Computed values

lone Ru adatom on the Ge-alloyed Mo(110) surface, with Ge in 25% of top-layer sites by RPBE (remark: not checked against measurements; the added element's arrangement is assumed) => minimum activation energy for surface diffusion by hopping 0.661 eV, exchange-mechanism migration barrier of the adatom at the surface 0.422 eV
gas-phase reaction AlH2(vinyl) → AlH3 + C2H2 by CCSD(T)//PBE0-D3(BJ) (remark: not checked against measurements) => single-step barrier height in enthalpy at 298 K 186.0 kJ/mol
Ruddlesden-Popper phase Ca4Sn3O10, stress-free, space group P21/c, the ideal Ruddlesden-Popper cell's axes a ≤ b, single domain at 0 K and fixed strain by LDA (remark: the Ruddlesden-Popper cell can't hold tilts that may lower it) => a-axis static dielectric constant 13.9, static dielectric constant along b 13.9, static dielectric constant along c 15.7
single Mg atom on free-standing graphene with a 3-atom vacancy cluster (trivacancy) by rev-vdW-DF2 on r2SCAN+rVV10 geometries (remark: not checked against measurements; leaving the opening costs more) => barrier to cross the sheet from its landing position 0.38 eV
Al(CH3CH(CH2)CH3)(CH3)/Al3Ti(110) (Al-terminated) by rev-vdW-DF2 (remark: this method missed its lab check; some starts fell apart, so it may be short-lived) => reaction energy of formation from solid aluminum, gaseous CH4 and gaseous H2 2.27 eV
Hf0.5Zr0.5O2 (Pca2₁) doped with Ce at 6.25% of the cation sublattice, Hf15Zr15Ce2O64 SQS (one configuration), (001) film strained biaxially by -3%, collective polarization reversal, anions crossing the cation planes, Pbcm-mediated by r2SCAN+rVV10 (remark: not checked against measurements) => polarization switching barrier 105.4 meV per formula unit, ΔE(reversed − initial), same dopant site occupancy -0.5 meV per formula unit, half of the polarisation reversal 2P_s along the c-axis 67.0 μC/cm2
perovskite SrTiO3:Hf (1 Hf_Ti per 8 f.u.), stress-free, space group R3 by r2SCAN+rVV10 (remark: not checked against measurements) => greatest distance of any O atom from its ideal site 0.28 Å
amorphous InGaZnO_x (In/Ga/Zn molar ratio 3/2/1), In atom (bonded to 5 O and 1 H; to 6 O without the defect; 2.12 Å from the defect) at an O vacancy holding one H (charge +1; as H on metal; the missing O was bonded to 3 In and 1 Ga; nearest metals In at 1.9 Å, In at 2.2 Å, In at 2.6 Å, Ga at 2.7 Å and In at 3.8 Å) by HSE06 on r2SCAN geometries (remark: such values missed their lab check, which had only other elements; a learned potential made the glass; the sign means little, as η is near 1) => ¹¹⁵In nuclear quadrupole coupling constant (C_Q) -166 MHz